First-principles data

- Ru<sub>2</sub>NaP<sub>2</sub> (space group I4/mmm, tetragonal): phonons alone in PBEsol, at 300 K electron λ<sub>mfp</sub>(300 K) 5.8 nm
- ScHfZr2 (space group P-6m2): phonons alone in PBEsol, at 300 K electron λ<sub>mfp</sub>(300 K) 3.7 nm
- Al<sub>2</sub>BaH<sub>2</sub> (space group P-3m1, trigonal): phonons alone in PBEsol, at 300 K electron λ<sub>mfp</sub>(300 K) 42.5 nm
- ordered ThSb<sub>0.5</sub>P<sub>0.5</sub> (space group R-3m, rhombohedral): phonons alone in PBEsol, at 300 K electron λ<sub>mfp</sub>(300 K) 10.7 nm
- Al<sub>2</sub>YSi<sub>2</sub> (space group P-3m1, trigonal): phonons alone in PBEsol, at 300 K electron λ<sub>mfp</sub>(300 K) 12.5 nm
- ThCr2Si2-type Ru<sub>2</sub>BaAs<sub>2</sub> (space group I4/mmm, tetragonal): phonons alone in PBEsol, at 300 K electron λ<sub>mfp</sub>(300 K) 10.5 nm
- OsMo<sub>2</sub>V<sub>2</sub> (space group R-3m, rhombohedral): phonons alone in PBEsol, at 300 K electron λ<sub>mfp</sub>(300 K) 8.5 nm
- Pt<sub>2</sub>YNaAs<sub>2</sub> (space group P6<sub>3</sub>/mmc, hexagonal): phonons alone in PBEsol, at 300 K electron λ<sub>mfp</sub>(300 K) 2.9 nm
- LiAu5 (space group P-62m): phonons alone in PBEsol, at 300 K electron λ<sub>mfp</sub>(300 K) 21.5 nm
- Li2MgPb (space group Fm-3m): phonons alone in PBEsol, at 300 K electron λ<sub>mfp</sub>(300 K) 10.4 nm
- ThSi (space group Fm-3m, cubic): phonons alone in r²SCAN, at 300 K electron λ<sub>mfp</sub>(300 K) 24.7 nm
- Ni3N (space group R-3c): phonons alone in PBEsol, at 300 K electron λ<sub>mfp</sub>(300 K) 6.0 nm
- Re<sub>2</sub>VNb (space group Fm-3m, cubic): phonons alone in PBEsol, at 300 K electron λ<sub>mfp</sub>(300 K) 16.3 nm
- AlAcSi (space group I4<sub>1</sub>md, tetragonal): phonons alone in PBEsol, at 300 K electron λ<sub>mfp</sub>(300 K) 23.4 nm
- PaN (space group Fm-3m): phonons alone in PBEsol, at 300 K electron λ<sub>mfp</sub>(300 K) 43.7 nm
- PtCa<sub>2</sub> (space group Fm-3m, cubic): phonons alone in PBEsol, at 300 K electron λ<sub>mfp</sub>(300 K) 35.8 nm
- MoSi2-type PdTi<sub>2</sub> (space group I4/mmm, tetragonal): phonons alone in r²SCAN, at 300 K electron λ<sub>mfp</sub>(300 K) 7.8 nm
- Hf<sub>2</sub>BN (space group R-3m, rhombohedral): phonons alone in PBEsol, at 300 K electron λ<sub>mfp</sub>(300 K) 13.8 nm
- YbPb (space group P4/mmm): phonons alone in PBEsol, at 300 K electron λ<sub>mfp</sub>(300 K) 10.1 nm
- MgRuGe (space group I4mm): phonons alone in PBEsol, at 300 K electron λ<sub>mfp</sub>(300 K) 24.3 nm
- PbThTe (space group I4/mmm): phonons alone in PBEsol, at 300 K electron λ<sub>mfp</sub>(300 K) 20.4 nm